According to r2SCAN, a Zn atom (bonded to 4 O; 3.46 Å from the defect) at an O vacancy with one H 3.5 Å away (charge -1; as H on metal; the missing O was bonded to 3 In and 1 Ga; the metals nearest to the vacant site are In at 1.6 Å, In at 1.8 Å, In at 2.2 Å, Zn at 3.5 Å and Ga at 3.6 Å) in amorphous InGaZnO4 (a-InGaZnO4) (remark: not checked against measurements; a learned potential made the glass; metals trap two of the electrons, and in HSE06 such forms are almost never as stable as charge +1; without the cell's charged background, about 0.2 eV higher per unit of positive charge; with the core hole its sign may differ) has a Zn 1s binding energy shift without final-state effects, relative to the Zn average in the defect-free film of 0.09 eV and a Zn 1s binding energy shift without final-state effects, relative to the same atom in the absence of the defect of 0.08 eV.

According to r2SCAN, a Zn atom (bonded to 4 O; 3.99 Å from the defect) at an O vacancy holding two H (charge +2; as one H on metal and a hydroxyl; the missing O was bonded to 2 In and 1 Zn; nearest metals Zn at 1.9 Å, In at 2.0 Å, In at 2.0 Å, In at 3.2 Å and Zn at 3.9 Å) in amorphous In-Zn-O with In:Zn = 1:2 (remark: not checked against measurements; a learned potential made the glass; without the cell's charged background, about 0.2 eV higher per unit of positive charge; with the core hole its sign may differ) has a Zn 1s binding energy shift without final-state effects, relative to the Zn average in the defect-free film of 0.52 eV and a Zn 1s binding energy shift without final-state effects, relative to the same atom in the absence of the defect of 0.39 eV.

According to r2SCAN, a Zn atom (bonded to 4 O; 3.41 Å from the defect) at an O vacancy holding one H (charge +1; as H on metal; the missing O was bonded to 1 Ga and 3 Zn; nearest metals Zn at 1.7 Å, Zn at 2.1 Å, Zn at 2.2 Å, Ga at 3.0 Å and Zn at 3.4 Å) in amorphous Ga-Zn-O with Ga:Zn = 1:5 (remark: not checked against measurements; a learned potential made the glass; without the cell's charged background, about 0.2 eV higher per unit of positive charge; with the core hole its sign may differ) has a Zn 1s binding energy shift without final-state effects, relative to the Zn average in the defect-free film of -0.36 eV and a Zn 1s binding energy shift without final-state effects, relative to the same atom in the absence of the defect of -0.20 eV.

According to r2SCAN, a Zn atom (bonded to 4 O; 3.12 Å from the defect) at interstitial H (charge -1; as H on metal; nearest metals Ga at 1.6 Å, Zn at 1.9 Å, Zn at 3.1 Å, In at 3.2 Å and In at 3.3 Å) in amorphous In-Ga-Zn oxide (In:Ga:Zn = 2:1:3) (remark: not checked against measurements; a learned potential made the glass; usually not the lowest form at this charge; includes a lasting rearrangement of the glass; without the cell's charged background, about 0.2 eV higher per unit of positive charge; with the core hole its sign may differ) has a Zn 1s binding energy shift without final-state effects, relative to the Zn average in the defect-free film of -0.21 eV and a Zn 1s binding energy shift without final-state effects, relative to the same atom in the absence of the defect of 0.16 eV.

At the r2SCAN level, a Zn atom (bonded to 4 O; 3.73 Å from the defect) at interstitial H (charge -1; as H on metal; nearest metals Ga at 1.6 Å, Ga at 2.7 Å, Zn at 2.8 Å, Zn at 3.0 Å and Ga at 3.0 Å) in amorphous Ga-Zn-O with Ga:Zn = 2:1 (remark: not checked against measurements; a learned potential made the glass; usually not the lowest form at this charge; includes a lasting rearrangement of the glass; without the cell's charged background, about 0.2 eV higher per unit of positive charge; with the core hole its sign may differ) shows a Zn 1s binding energy shift without final-state effects, relative to the Zn average in the defect-free film of -0.20 eV and a Zn 1s binding energy shift without final-state effects, relative to the same atom in the absence of the defect of -0.02 eV.

According to r2SCAN, a Zn atom (bonded to 4 O; 3.23 Å from the defect) at an O vacancy (charge 0; the missing O was bonded to 2 Ga and 1 Zn; nearest metals Ga at 1.4 Å, Zn at 1.8 Å, Ga at 2.0 Å, Zn at 3.1 Å and Zn at 3.2 Å) in amorphous Ga-Zn oxide (Ga:Zn = 1:1) (remark: not checked against measurements; a learned potential made the glass; with the core hole its sign may differ) has a Zn 1s binding energy shift without final-state effects, relative to the Zn average in the defect-free film of 0.30 eV and a Zn 1s binding energy shift without final-state effects, relative to the same atom in the absence of the defect of 0.40 eV.

At the r2SCAN level, a Zn atom (bonded to 3 O; 3.03 Å from the defect) at an O vacancy holding two H (charge +2; as one H on metal and a hydroxyl; the missing O was bonded to 2 Ga and 1 Zn; nearest metals Ga at 1.8 Å, Ga at 1.9 Å, Zn at 2.6 Å, Zn at 3.2 Å and Ga at 3.4 Å) in amorphous In-Ga-Zn oxide (In:Ga:Zn = 1:3:6) (remark: not checked against measurements; a learned potential made the glass; without the cell's charged background, about 0.2 eV higher per unit of positive charge; with the core hole its sign may differ) shows a Zn 1s binding energy shift without final-state effects, relative to the Zn average in the defect-free film of 0.57 eV and a Zn 1s binding energy shift without final-state effects, relative to the same atom in the absence of the defect of 0.07 eV.

According to r2SCAN, a Zn atom (bonded to 4 O; to 5 O without the defect; 2.57 Å from the defect) at an O vacancy (charge +2; the missing O was bonded to 4 Zn; nearest metals Zn at 2.2 Å, Zn at 2.2 Å, Zn at 2.3 Å, Zn at 2.6 Å and In at 2.9 Å) in amorphous In-Zn-O with In:Zn = 1:5 (remark: not checked against measurements; a learned potential made the glass; without the cell's charged background, about 0.2 eV higher per unit of positive charge; with the core hole its sign may differ) has a Zn 1s binding energy shift without final-state effects, relative to the Zn average in the defect-free film of 0.14 eV and a Zn 1s binding energy shift without final-state effects, relative to the same atom in the absence of the defect of 0.13 eV.

According to r2SCAN, a Zn atom (bonded to 4 O; 3.77 Å from the defect) (the higher in shift of 2 such) at an O vacancy with one H 3.8 Å away (charge -1; as H on metal; the missing O was bonded to 2 Ga and 1 Zn; the metals nearest to the vacant site are Zn at 1.7 Å, Ga at 1.8 Å, Zn at 2.1 Å, Zn at 2.4 Å and Zn at 2.8 Å) in amorphous Ga-Zn-O with Ga:Zn = 1:2 (remark: not checked against measurements; a learned potential made the glass; metals trap two of the electrons, and in HSE06 such forms are almost never as stable as charge +1; without the cell's charged background, about 0.2 eV higher per unit of positive charge; with the core hole its sign may differ) has a Zn 1s binding energy shift without final-state effects, relative to the Zn average in the defect-free film of 0.22 eV and a Zn 1s binding energy shift without final-state effects, relative to the same atom in the absence of the defect of 0.16 eV.

According to r2SCAN, a Zn atom (bonded to 4 O; 3.42 Å from the defect) at interstitial H (charge -1; as a hydroxyl; nearest metals Zn at 2.4 Å, Zn at 2.7 Å, Zn at 2.7 Å, In at 2.8 Å and In at 2.9 Å) in amorphous In-Zn-O with In:Zn = 1:3 (remark: not checked against measurements; a learned potential made the glass; it may ionize in a larger cell; metals trap two of the electrons, and in HSE06 such forms are almost never as stable as charge +1; includes a lasting rearrangement of the glass; without the cell's charged background, about 0.2 eV higher per unit of positive charge; with the core hole its sign may differ) has a Zn 1s binding energy shift without final-state effects, relative to the Zn average in the defect-free film of 0.24 eV and a Zn 1s binding energy shift without final-state effects, relative to the same atom in the absence of the defect of -0.01 eV.

According to r2SCAN, a Zn atom (bonded to 4 O; 3.79 Å from the defect) at interstitial H (charge +1; as a hydroxyl; nearest metals In at 2.4 Å, Zn at 2.4 Å, In at 2.7 Å, Zn at 2.7 Å and In at 2.7 Å) in amorphous In-Zn-O with In:Zn = 1:1 (remark: not checked against measurements; a learned potential made the glass; without the cell's charged background, about 0.2 eV higher per unit of positive charge; with the core hole its sign may differ) has a Zn 1s binding energy shift without final-state effects, relative to the Zn average in the defect-free film of -0.27 eV and a Zn 1s binding energy shift without final-state effects, relative to the same atom in the absence of the defect of -0.02 eV.